* monoclinic HfO2 (No. 14), Y incorporated on the Hf sublattice adjacent to the O vacancy, lowest-energy structure taken separately for each charge: r²SCAN (remark: not checked against measurements) lowest principal elastic dipole moment at charge +1 and EF = Ev (positive sign: defect expands the lattice) 4.4 eV, intermediate principal component of the defect elastic dipole in charge state +1, Fermi energy at the valence-band maximum, positive for a defect that expands the host 7.9 eV, largest principal value of the elastic dipole tensor in charge state +1 with the Fermi level at the VBM (positive for lattice expansion) 8.5 eV
* reaction Ni(iPr-dad)* → Ni* + iPr-dad* on Ni/Si-terminated NiSi(010) (axes b < a < c), iPr-dad: 1,4-diisopropyl-1,4-diazabutadiene: r²SCAN+rVV10//rev-vdW-DF2 (remark: this method puts whole depositions too far uphill; the surface itself rearranges) energy of reaction with all species adsorbed separately -0.27 eV
* a-InGaZnO (In:Ga:Zn = 4:1:1), O atom (bonded to 3 In; 3.53 Å from the defect) at an O vacancy (charge 0; the missing O was bonded to 4 In; nearest metals In at 1.6 Å, In at 1.9 Å, In at 2.0 Å, In at 2.7 Å and In at 3.6 Å): r²SCAN (remark: such values missed their lab check; a learned potential made the glass) NQCC C_Q for ¹⁷O 3.60 MHz, EFG tensor asymmetry 0.61
* wurtzite GaN (No. 186), Sc incorporated on the Ga sublattice adjacent to a N self-interstitial, N↑ − N↓ equivalent to 1 μB at q = +2 and 2 μB at q = +1: DD-r²SCAN (remark: other motions may carry the capture; the carrier changes its orbital on the way; from an extrapolated curve; such barriers missed their lab check, and real ones can be far lower) electron capture barrier from Marcus theory (initial charge state +2) 0.54 eV
* dissociation step *CCHCHCHCCHCHC → *CHCHCHC + *CCHCHC on O/Rh(111) with 6.0 O atoms per nm² already on the surface, A = 1.01 nm²: rev-vdW-DF2 (remark: the layer rearranges into a higher form than its reference, and a lower one may exist) ΔZPE‡ (forward) -0.08 eV
* an O vacancy holding one H in amorphous Al-Sn-Zn oxide (Al:Sn:Zn = 1:2:4), mean over sites, Fermi level at the conduction band minimum, against ½O2 and ½H2: HSE06 (relaxed in HSE06) (remark: a learned potential made the glass; not checked against measurements; some of its traps are shallow in r2SCAN, and may ionise in a larger cell; at some sites another trap is over 1 eV lower) energy of formation for charge state -1 3.74 eV
* uncovered Pt(111) surface, reaction CoCp(CO)2 → Co(C5H5)(CO)* + CO* (dissociative adsorption), surface supercell of 1.07 nm²: RPBE//r²SCAN+rVV10 (remark: not checked against measurements; its electronic state is in doubt) ΔE_ads before reaction (negative if bound) -0.86 eV
* pristine (110) facet of rutile-type TiO2, F atom (in F4Mo; bonded to Mo; F-Mo 1.91 Å) of reacted MoF6 (split into F4MoO (with O from the slab, on O and Ti) and 2 × F (on Ti)), adsorbed at a surface density of 0.87 × 10¹⁴ per cm²: HSE06 ΔSCF on r²SCAN+rVV10 geometries (remark: its lab check passed, but had no case like this; other products may be lower) F 1s binding energy (referenced to the vacuum level of the adsorbate-free surface, calibrated to one measured line) 688.94 eV
* V at the Rh/α-Al2O3 coincidence phase boundary, (111) plane of Rh against the Al-terminated (0001) plane of α-Al2O3, areal solute density 1/0.75 nm⁻², commensurate 3:1 surface cells, θ = 30°, ε(Al2O3) = -2.2%, -2.2%: GGA-PBEsol (remark: not checked against measurements; an idealized interface, with no sites tried inside the Al2O3; the cell's two interfaces act on each other across the thin layer) lowest segregation energy, referenced to a substitutional site in bulk Rh (negative values favour segregation) -0.38 eV
* RuO2 (No. 136), bound F–vacancy pair, with the vacancy on the O site,, F coordination: 3 Ru + 1 O, vacancy E_f included, F ref.: HF with H2 evolved, O ref.: pure element: r²SCAN+rVV10 on rescaled r²SCAN geometries (remark: not checked against measurements; run without spin, though r2SCAN would give the crystal moments) solution energy without ZPE correction 2.12 eV, energy of dissolution (r2SCAN ZPVE included) 2.08 eV
* Os (No. 194), Fe diffusion via vacancies, substitutional on the Os site, paired with V_Os: optB86b-vdW on r²SCAN geometries m_Fe at the TS 1.18 μ_B
* substitutionally Zr-doped MgZnO2 (Pmc21), Zr_Mg on 3.12% of the Mg sites, 6.6×10²⁰ cm⁻³, ordered alloy, neutral dopants in a periodic supercell, undoped r2SCAN lattice parameters, without SOC: TASK on r²SCAN geometries (remark: the same calculation in HSE06 missed its lab check) Burstein–Moss shift of the undoped host at the same electron concentration in the rigid-band approximation 1.032 eV, electron effective mass from the plasma frequency (undoped host, rigid bands, same n) 0.515 m0, unscreened free-carrier plasma energy from rigid filling of the undoped host's conduction bands to the same electron concentration 1.88 eV
* Si dangling bond (backed by two C and one O) with added H near the interface of SiO2 on 3C-SiC(001), 0.7 Å into the 3C-SiC from interface 1: HISS (remark: one site in one model; shallow levels aren't counted; a lower structure may be missing) stable charge across the gap of 3C-SiC 0.00 e
* alpha-As2Te3 (No. 12), Rh incorporated on the As sublattice, at the 4i position with 6 Te nearest neighbours at 2.87 Å on average: r²SCAN+rVV10 with HSE06 band edges (remark: a further charge may be stable; this method missed its lab check) only stable charge state 0.00 e
* bixbyite In2O3 (Ia-3), Mg on In's site next to a vacancy of In, on the In site with 6 O neighbours at a mean 2.18 Å and the In site with 6 O neighbours at a mean 2.19 Å, net spin 0 μB at charge -2 and 1 μB at charge -3, in a metastable form at charge -2: DD-r²SCAN (remark: one charge is never the lowest (negative U); a lower electronic state was found; the pair isn't bound at some charges; one vibration describes it poorly; such barriers missed their lab check, and real ones can be far lower) ΔEb for electron capture, q = -2 (classical, from potential energy curves along the configuration coordinate) 0.99 eV
* H3PO4-promoted Si–N hydrolysis of the silicon nitride model cluster Si(NH2)3-N(SiH3)2 in water, with 3 extra explicit water molecules and 1 M etchant, via an associative route: PBE0-D3(BJ)/SMD//B3LYP-D4 (remark: this method missed its lab check; the change with temperature is unreliable; probably overstates the barrier, as another protonated group would leave first; another of the molecules may react from a side branch more easily; ωB97M-V's Si-N barriers are far below those from measured etch rates) log10(k_Eyring/s⁻¹) per bond at 80 °C with 1 mol/L etchant 3.7, log10(k_Eyring/s⁻¹) per bond at 160 °C with 1 mol/L etchant 5.4
* zinc-blende GaP (F-43m), Sc migration by the vacancy mechanism, path: the lowest for long-range travel, on Ga's site, paired with a vacancy of Ga, charge -3: GGA-PBEsol (remark: a rival form or path lies close; not checked against measurements) lowest eigenvalue of the saddle-point elastic dipole tensor relative to the orientation-averaged ground state (positive for lattice expansion) -5.7 eV, intermediate principal value of the saddle-point elastic dipole tensor relative to the orientation-averaged ground state (positive = expansive) 0.9 eV, largest eigenvalue of ΔPij = Pij(saddle) − ⟨Pij(ground state)⟩ averaged over orientations (positive for lattice expansion) 3.6 eV
* amorphous Ga-Zn oxide (Ga:Zn = 1:1), O atom (bonded to 1 Ga and 3 Zn; 3.13 Å from the defect) at an O vacancy (charge 0; the missing O was bonded to 1 Ga and 3 Zn; nearest metals Zn at 1.5 Å, Zn at 1.6 Å, Zn at 1.9 Å, Ga at 1.9 Å and Zn at 3.7 Å): LAK on r²SCAN geometries (remark: such values missed their lab check; a learned potential made the glass) NQCC C_Q for ¹⁷O 1.27 MHz
* otherwise bare GaAs(110) surface under −3.0% biaxial strain, reaction CH3* + H* → CH4(g) (recombinative desorption) at two bonded surface atoms (Ga-CH3 and As-H), surface supercell of 1.27 nm²: transition-state theory on r²SCAN+rVV10 (remark: this method missed its lab check on barriers; a higher saddle may lie on the way) log10(k/s⁻¹) at 400 °C 2.1, log10(k/s⁻¹) at 550 °C 4.1, log10(k/s⁻¹) at 700 °C 5.5
* monoclinic ZrO2 (No. 14), Ir incorporated on the Zr sublattice, charge +2, spin 3/2, about C1 symmetry, nucleus: Ir with 6 O at 1.87 to 2.01 Å, part of the defect and with the most spin: HSE site spin magnetisation (Voronoi-cell integration) 1.633 electrons, net s-electron spin within the atom's projector augmented-wave sphere 0.092 electrons, PAW-sphere p spin population of the atom 0.011 electrons, d contribution to the site's PAW-sphere spin magnetisation 1.640 electrons, f-projected spin magnetization within the atom's PAW sphere 0.001 electrons
* Ge dangling bond (backed by two Si and one Ge) with P in place of the Ge near the interface of SiO2 on relaxed Si0.5Ge0.5(001), 0.5 Å deep in Si0.5Ge0.5, measured from interface 2: HSE (remark: one site in one model; shallow levels aren't counted) defect charge q stable over the whole Si0.5Ge0.5 bandgap 0.00 e
* amorphous InGaO_x (In/Ga = 3/1), In atom (bonded to 5 O; 3.77 Å from the defect) at an O vacancy with one H 3.2 Å away (charge -1; as H on metal; the missing O was bonded to 4 In; the metals nearest to the vacant site are In at 1.8 Å, In at 1.8 Å, In at 2.4 Å, In at 3.8 Å and In at 3.8 Å): LAK on r²SCAN geometries (remark: such values missed their lab check, which had only other elements; a learned potential made the glass; metals trap two of the electrons, and in HSE06 such forms are almost never as stable as charge +1) C_Q(¹¹⁵In) 203 MHz
* Mo (No. 229), (100) cleavage with Au replacing Mo atoms at the fracture plane, Au in the uncleaved crystal, Au areal density 2.52 nm⁻², i.e. 1 per 4 primitive 2D cells, uncharged cell, interlayer spacing 1.58 Å at the cut: r²SCAN (remark: r2SCAN probably overstates the clean faces' magnetism) QTAIM atomic charge q(Au) -1.14 e, shortest Au-Mo interatomic distance 2.793 Å, dilation normal to the plane of the sheet 0.02 Å
* H/Si(111) (initially one H atop each surface Si) with 5.2 × 10¹⁴ cm⁻² of added HCl, recoil ejection of H from the surface, H bonded to 1 surface Si atom and 2.27 Å lower than the highest atom, initial velocity along the outward normal, 1.15 nm² supercell, T = 0 K: RPBE on r²SCAN geometries (remark: the same calculation in r2SCAN missed its lab check on differences between elements' cohesive energies) energy cost of removing a neutral hydrogen atom with all atomic positions fixed 3.55 eV
* GeS2 in the amorphous state, one CO molecule, lowest-energy solute site in one amorphous cell, centred 3.3 Å from the nearest atom of the solute-free host, minimum solute–host separation r(C–S) = 3.17 Å: r²SCAN on r²SCAN+rVV10 geometries (remark: not checked against measurements; a learned potential made the glass) incorporation energy relative to the isolated gas species (negative if bound) -0.04 eV
* gas-phase dissociative ionization e⁻ + SbCl2(OtBu) → SbCl2 + OtBu⁺ (rearranged) + 2 e⁻: B2GP-PLYP-D3(BJ)//ωB97X-D3(BJ) (remark: not checked against measurements) thermochemical threshold Eth(0 K) 9.03 eV
* aqueous conversion of [Sc(HSO4)(H2O)6]²⁺ (capped octahedral, singlet, ligand bound by 1 sulfuryl O, protonated at sulfuryl O) to [Sc(HSO4)(H2O)5]²⁺ (pentagonal bipyramidal, singlet, ligand bound by 2 sulfuryl O, protonated at sulfuryl O), balanced by liquid water; ligand, in any protonation state: sulfate: r²SCAN-D4/SMD//B3LYP-D4 with no outer waters (remark: not checked against measurements) ΔG° at 25 °C 5.8 kJ/mol
* SiHI2 adsorbed on Si-terminated MnP-type RhSi(011) (axes b < a < c) precovered with 8.2 I per nm², A = 1.58 nm²: r²SCAN+rVV10//rev-vdW-DF2 (remark: the same calculation in rev-vdW-DF2 missed its lab check on clean surfaces; the layer rearranges into a higher form than its reference, and a lower one may exist) ΔE_form with HI, SiH4 and H2 gases as the energy reference -0.27 eV
* GaAs (F-43m) with Sn on 3.12% of the As sites (6.9×10²⁰ cm⁻³), periodic array of neutral dopants, at the undoped r2SCAN lattice, no spin-orbit coupling: TASK on r²SCAN geometries (remark: the same calculation in HSE06 missed its lab check; the mass is rough, as the band is strongly mixed) hole optical mass 0.396 m0, intraband plasma frequency 1.55 eV
* SiH2Cl adsorbed on Si-terminated CoSi2(111) precovered with 1.3 iPr-amd per nm², 1.49 nm² cell, iPr-amd: N,N'-diisopropylacetamidinate: RPBE//rev-vdW-DF2 (remark: the same calculation in rev-vdW-DF2 missed its lab check on clean surfaces; the clean surface's cell may differ in width) change in E_ads with respect to the pristine surface (positive = less strongly bound) 0.76 eV
* tetragonal (P42/nmc) Hf0.5Zr0.5O2 with Sc on 6.25% of the cation sites and H on 3.12% of the anion sites, stress-free, one quasi-random Hf15Zr15Sc2O62H2 cell: HSE (remark: not checked against measurements) ε∞ (mean) 4.60
* amorphous In-Ga oxide (In:Ga = 1:5), O atom (neighbours Ga at 1.82 Å (which has 4 O), Ga at 1.89 Å (5 O), Ga at 1.97 Å (6 O)), defect-free, quenched sample 7, 1 eV broadening, energy scale calibrated to ZnO's measured peak: r²SCAN with half a core hole (remark: such values missed their lab check; a learned potential made the glass) O K-edge onset energy (σ = 0.25 Mb) 532.68 eV, centre of gravity of the oxygen K-edge X-ray absorption spectrum over 528–548 eV 539.60 eV, energy of the 1st of 3 peaks in the oxygen K-edge X-ray absorption spectrum 534.7 eV, energy position of oxygen K-edge XANES peak 2 of 3 536.8 eV, energy of the 3rd of 3 peaks in the O K-edge XAS spectrum 540.5 eV